DFT results

Sc$_2$Sb in P4/nmm by r2SCAN → shear modulus G 47 GPa, E 117 GPa
MgHg$_3$S$_4$ in P$\bar{4}$3m by r²SCAN+rVV10 → shear modulus G 14 GPa, E 40 GPa
TiPdSi in Pnma by r2SCAN → shear modulus G 94 GPa, E 241 GPa
Co$_2$As in Amm2 by r2SCAN → shear modulus G 71 GPa, E 187 GPa
SbSeI in Pnma by r²SCAN+rVV10 → shear modulus G 11 GPa, E 28 GPa
Cs$_2$Te$_2$ in P6$_3$/mmc by r²SCAN+rVV10 → shear modulus G 5.1 GPa, E 13.2 GPa
In$_2$TeS$_4$ in I4/m by r2SCAN → shear modulus G 16 GPa, E 38 GPa
MgCoGa2 in P21/c by PBEsol → shear modulus G 59 GPa, E 148 GPa
Ca$_4$AuGa$_3$ in Pmm2 by PBEsol → shear modulus G 21 GPa, E 54 GPa
LiPdBe$_4$ in F$\bar{4}$3m by r2SCAN → shear modulus G 80 GPa, E 195 GPa
Sc$_3$RuSi$_3$ in Pnma by r2SCAN → shear modulus G 78 GPa, E 193 GPa
Ta$_3$Al$_2$C in P4$_1$32 by r2SCAN → shear modulus G 134 GPa, E 334 GPa